Simulation summary

[r2SCAN meta-GGA] 2H-Se2W (No. 194), complex formed by a W vacancy and an interstitial H atom, 2H polytype, at the measured lattice, charge +1 (remark: the ground state's spin is unsure): ⟨q_Bader⟩ over 2 W atoms at 3.9 Å from the defect centre = 1.17 e, ⟨q_Bader⟩ over 2 Se atoms at 4.1 Å from the defect centre = -0.56 e, Bader effective charge of an individual Se atom at a distance of 4.3 Å from the defect center = -0.48 e, Bader effective charge of an individual Se atom at a distance of 4.4 Å from the defect center = -0.48 e, ⟨q_Bader⟩ over 2 W atoms at 4.9 Å from the defect centre = 1.17 e